compound & symmetry & theory & result \\
\hline
orthorhombic InKMo₂O₈ & Pnma, no. 62 & r²SCAN shifted to the HSE06 gap & onset of direct absorption at 1 per μm 5.37 eV; calculated onset above band gap 0.07 eV; onset of direct absorption at 10 per μm 5.59 eV; direct absorption at 589 nm 0.00 per μm; efficiency of an ideal solar cell 0.5 μm thick by direct absorption 0.0 % \\
monoclinic NSbTi₃ & C2/m, no. 12 & DFT (r2SCAN) & formation energy -1.03 eV per atom \\